DFT results

[PET-MAD (a learned potential)] 2-fold supercell of the Σ5(210) grain boundary in copper with sulfur replacing the host atom at the small-volume site: grain boundary segregation energy per defect = -0.89 eV, grain boundary formation energy = 0.47 J m⁻², grain boundary excess volume = 0.796 Å
[r²SCAN (mesh ang: 45)] a Σ9(114) grain boundary in Co, second form, with C in hole 1 and C in hole 3: grain boundary segregation energy per defect = -0.8 eV, grain boundary formation energy = 0.21 J m⁻²